Crystal, System, Method, Remark, Result
gas-phase SnCl₃⁺ production via e⁻ + SnCl₃(NC₄H₈) → SnCl₃⁺ + NC₄H₈ + 2e⁻, ligand: pyrrolidino, PBE0-D3(BJ)//ωB97X-D3(BJ), not checked against measurements, thermochemical threshold at 0 K 11.00 eV
gaseous TiF3(NH2)⁻, "doublet, anion of: amidotrifluorotitanium", ωB97X-D3(BJ), -, Hirshfeld atomic charge of Ti 0.42 e; lowest Hirshfeld (stockholder) charge at any one fluorine centre -0.38 e; most positive Hirshfeld charge on a single F atom -0.37 e; Hirshfeld fragment charge of the amide (NH2) ligand -0.31 e; Hirshfeld spin population ρ_spin(Ti) 0.90; minimum F atomic spin population (Hirshfeld) 0.01
the gas-phase dissociative ionization e⁻ + RhCp(cod) → Rh(cod) + Cp⁺ + 2 e⁻, "cod: 1,5-cyclooctadiene", PBE0-D3(BJ)//ωB97X-D3(BJ), not checked against measurements, thermochemical threshold at 0 K 12.12 eV
gaseous AgCl(NH3), name: amminechlorosilver, binary-encounter-Bethe (BEB) theory on Hartree-Fock orbitals with an ωB97M-V threshold, not checked against measurements; Hartree-Fock's electronic state may differ from DFT's, total ionization cross section at an incident electron energy of 70 eV 12.1 Å²; total ionization cross section at an incident electron energy of 100 eV 11.8 Å²; total ionization cross section at an incident electron energy of 200 eV 9.56 Å²; total ionization cross section at an incident electron energy of 500 eV 5.76 Å²; total ionization cross section at an incident electron energy of 1000 eV 3.54 Å²
decomposition step of surface-bound cyclic C(O)CH₂CHCHCHCHCHCH to cyclic C(O)CHCHCHCHCHCHCH plus adsorbed H on Cu(111), -, harmonic transition-state theory on rev-vdW-DF2, this method missed its lab check on barriers, "log10 of the rate constant of the forward reaction in s⁻¹ at 200 °C 3.3; log10 of the rate constant of the forward reaction in s⁻¹ at 300 °C 5.1; log10 of the rate constant of the forward reaction in s⁻¹ at 400 °C 6.4; 300 °C reverse rate constant per site at unit coverages, log10(k/s⁻¹) 5.7; log10 of the fraction of gas-phase collisions with the surface that lead to reaction at 300 °C -3.2"
*CH₃CHNCH₃ → *CH₃CNCH₃ + *H over Ru(101̄1), -, harmonic transition-state theory on RPBE//rev-vdW-DF2, -, "log10 of the rate constant of the forward reaction in s⁻¹ at 200 °C 13.0; log10 of the rate constant of the forward reaction in s⁻¹ at 300 °C 13.1; log10 of the rate constant of the forward reaction in s⁻¹ at 400 °C 13.1; 300 °C reverse rate constant per site at unit coverages, log10(k/s⁻¹) 6.0; log10 of the fraction of gas-phase collisions with the surface that lead to reaction at 300 °C 0.0"
"HfO₂, orthorhombic Pbca, antipolar, V_O site fraction 1.56%, uncompensated", "relaxed lattice, Hf₃₂O₆₃ simulation cell", r2SCAN+rVV10, -, unit-cell volume per cation site 32.80 Å³
"SiOCH model surface of methylated a-SiO₂ (2.8 Si-CH₃/nm², 1.4 OH/nm²)", "reaction C5HF6O2* + H2 → Hhfac + H* at a full inhibitor layer of hexafluoroacetylacetone (enol) (bound by Hhfac + OH* → C5HO2F6* + H2O; 0.7 per nm²), lateral cell area 1.45 nm², under 10 Pa of gas", transition-state theory on optB88-vdW//r2SCAN+rVV10, r2SCAN+rVV10 missed its lab check on layers' densities and losses; one patch of a glass that a learned potential made; the slab may have a lower form, "Arrhenius activation energy of the surface reaction starting from the adsorbed state at 250 °C 1.75 eV; log10 of the forward rate constant from the adsorbed state (s⁻¹) at 250 °C -8.1; log kb (base 10, backward reaction, s⁻¹) at 250 °C -0.7; −kB d ln k_des/d(1/T) of the gaseous product at 250 °C 0.69 eV; log10(k_des/s⁻¹) of the gaseous product at 250 °C 11.1; log10 of the reactive sticking coefficient at 250 °C -20.5"
reaction B(SiCl₃)Cl₂(g) → BCl₂(g) + SiCl₃(g), -, B2GP-PLYP-D3(BJ)//ωB97X-D3(BJ), not checked against measurements, bond dissociation energy D_0 3.70 eV
"distorted, bare (100) slab of cubic TaN", "C atom (in C5H7O; bonded to 3 H and C; one of 2 alike) of reacted acetylacetone (enol) (split into C5H7O (on Ta) and OH (on Ta)), θ = 0.65 nm⁻²", r2SCAN ΔSCF on r2SCAN+rVV10 geometries, "not checked against measurements; the thin slab distorts; the surface is metastable, as it has a lower form; the slab is probably too thin, so it may be 0.4 eV off; other products may be lower", "core-level C 1s binding-energy shift (relative to C bonded to 3 H and C in gaseous Hacac, 1.49 Å from its heavy neighbour, after adding the adsorbate-free surface's work function) -3.14 eV; initial-state part of the C 1s shift (relative to C bonded to 3 H and C in gaseous Hacac, 1.49 Å from its heavy neighbour, after adding the adsorbate-free surface's work function) -0.50 eV; final-state (screening) part of the C 1s shift (relative to C bonded to 3 H and C in gaseous Hacac, 1.49 Å from its heavy neighbour, after adding the adsorbate-free surface's work function) -2.64 eV"
"RuCp2 adsorbed on Ge(100)-(2×1), with one OH and one H on each dimer, and every OH on the same side of the row", "molecular adsorption, coverage 0.78 nm⁻²", r2SCAN+rVV10, -, surface preparation energy (distortion to the adsorption geometry) 0.06 eV; molecular deformation energy on adsorption 0.02 eV; ΔE_int of the deformed adsorbate and slab -0.77 eV; Ec^nl contribution to E_ads -0.43 eV
*SiF₃ → *SiF₂ + *F over Mo(321), -, rev-vdW-DF2, this method missed its lab check, activation energy from the adsorbed reactant 0.23 eV
clean anatase TiO₂(101), "etch step CF4(g) → CF3 (on 1 O) + F (on 1 Ti) (CF4 breaking its C-F bond), 1.16 nm^2 surface supercell", transition-state theory on RPBE//r2SCAN+rVV10, not checked against measurements, "lg(r/s⁻¹) per free surface site at 25 °C, starting from the gas at a pressure of 1 Torr -44.1; lg(r/s⁻¹) per free surface site at 250 °C, starting from the gas at a pressure of 1 Torr -24.1; lg(r/s⁻¹) per free surface site at 600 °C, starting from the gas at a pressure of 1 Torr -13.3"
clean TiN(100), "reaction [C4H9S]* + HfCl4 → Cl* + [C4H9S]HfCl3 at a full inhibitor layer of butanethiol (bound by BuSH → C4H9S* + ½ H2; 5.6 per nm²), less one molecule per cell,, simulation cell cross-section 1.78 nm²", rev-vdW-DF2//r2SCAN+rVV10, not checked against measurements; other bonds change too; the reference layer relaxed to a lower form; the separated products may be too high, E(separated products) − E(separated reactants) 1.03 eV
glassy Ga₂O₃, "O atom (bonded to 4 Ga; 3.89 Å from the defect) at an O vacancy (charge 0; the missing O was bonded to 3 Ga; nearest metals Ga at 1.5 Å, Ga at 1.7 Å, Ga at 2.2 Å, Ga at 3.3 Å and Ga at 3.5 Å)", LAK on r2SCAN geometries, such values missed their lab check; a learned potential made the glass, ¹⁷O quadrupole coupling constant (C_Q) 2.40 MHz
monoclinic hafnium oxide, "point defect Feᵢ, charge +3, spin 3/2, about Ci symmetry, nucleus: Hf with 7 O at 2.02 to 2.24 Å and 1 Fe at 2.59 Å, 2.59 Å from the atom with the most spin, mean of 2 alike", PBEsol on HSE06 geometries, -, spin-up minus spin-down electron count in the atom's Voronoi cell -0.009 electrons
HfF₂⁺ + F + 2e⁻ channel in electron ionization of gaseous HfF₃, -, B2GP-PLYP-D3(BJ)//ωB97X-D3(BJ), not checked against measurements, thermochemical threshold at 0 K 14.38 eV
reaction Ir(C2H4)2Cp(g) + 3/2 Al(CH3)2Cl(g) → IrAl(s) + 1/2 AlCl3(g) + CpH(g) + 2 C2H4(g) + 3/2 C2H2(g) + 5/2 H2(g), -, rev-vdW-DF2, "this method missed its lab check, putting depositions too far uphill", "ΔE_elec of reaction 3.10 eV; ΔrG at 200 °C, pi = 1 bar for every gas -0.50 eV; ΔrG at 300 °C, pi = 1 bar for every gas -1.12 eV; ΔrG at 400 °C, pi = 1 bar for every gas -1.74 eV"
β-Si3N4(0001) with 6.0 NH2 and 6.0 NH per nm², "N atom (in C4H14N3Zr; bonded to 2 H and Zr; accepting an H bond from N) of the adsorbed product of the step N-Zr(NMe2)3* + NH3 → N-Zr(NH2)(NMe2)2* + HNMe2 (earlier: Zr(NMe2)4 binds at N-H and loses NMe2 as HNMe2), coverage 0.67 per nm²", PBEsol ΔSCF on r2SCAN+rVV10 geometries, "its lab check passed, but had no case like this; the product may have lower forms", "N 1s binding energy (referenced to the vacuum level of the adsorbate-free surface, calibrated to one measured line) 401.13 eV; ΔEB(N 1s) relative to the substrate line 0.58 eV"
"aqueous Ti(OH)₂F-OTi(OH)₃ + HF + H₃O⁺ reaction (Ti–O cleavage, TiO₂ cluster model)", "with 3 extra waters treated explicitly, 1 mol L⁻¹ preassembled etchant, metal first coordinates the incoming group", r2SCAN-D4/SMD//B3LYP-D4, "this method missed its lab check; the metal has fewer neighbors than in many solids, so may react far more easily than its film; the metal may hold too few waters; ωB97M-V's barriers on metals are below measured ones; forms with a further bridge, which can be much lower, were left out", activation free energy at 25 °C (largest rise from the reactants or any earlier minimum) 55.5 kJ mol⁻¹; log10(k_Eyring/s⁻¹) per bond at 25 °C with 1 mol/L pre-associated etchant 3.1
wurtzite gallium nitride, "(S(N) + Hᵢ) complex, charge 0, atom: S with 4 Ga at 2.24 to 2.35 Å, part of the defect", HSE06 ΔSCF on r2SCAN geometries, "such values missed their lab check, which had only other elements", S 2p core-level shift with respect to S_N in the +1 charge state -0.57 eV
gaseous Zr(NHEt)(NMe2)3, -, PBE0-D3(BJ), -, electric dipole moment 0.51 D; E_HOMO -5.76 eV; calculated HOMO-LUMO energy gap 5.46 eV; ZPVE 852.7 kJ mol⁻¹; S°(298 K) 632 J/(mol K); ω of the strongest IR band (harmonic) 2961 cm⁻¹
"cleavage of bromine from surface-bound Al(CH₃)₂BrCl, with Al(CH₃)₂Cl and Br both staying adsorbed, on Al₃Ti(110) terminated by aluminum", -, optB88-vdW//rev-vdW-DF2, the same calculation in rev-vdW-DF2 missed its lab check, activation energy from the adsorbed reactant 0.52 eV
"wurtzite-type AlN with yttrium on 25% of the cation sites, segregated to every second (0001) plane", unstrained single-domain Al₃₆Y₁₂N₄₈ supercell, HSE06, the same calculation in r2SCAN+rVV10 missed its lab check, "d33 piezoelectric coefficient 8.7 pm/V; d31 piezoelectric coefficient -3.8 pm/V; d15 piezoelectric coefficient -7.0 pm/V; effective piezoelectric coefficient d33,f of a clamped film along c 5.41 pm/V"